Computed values

formula, symmetry, functional, result
C2MoW, P-6m2, RPA@r²SCAN, formation energy -0.2 eV/atom
AlBa2BrO3, P4/nmm, optB88-vdW, calculated smallest direct gap 3.616 eV